[DD-RSH-CAM] HfZrO4 [P-1], Bi on Hf's site, an ordered alloy: distance from the Bi atom to its nearest neighbour, O (charge +1) = 2.05 Å, displacement of the Bi atom from the lattice site (charge +1) = 0.04 Å, distance from the Bi atom to its nearest neighbour, O (charge -1) = 2.16 Å, displacement of the Bi atom from the lattice site (charge -1) = 0.09 Å